{"formula": "substitutional Li on the W site in amorphous W39Si23N38", "case": "mean value over the sites sampled", "xc": "RPBE on r2SCAN geometries", "remark": "not checked against measurements; a learned potential made the glass; sites were chosen for an easy hop of the host's atom", "ΔE‡ for the hop into a neighboring W vacancy [eV]": 0.23}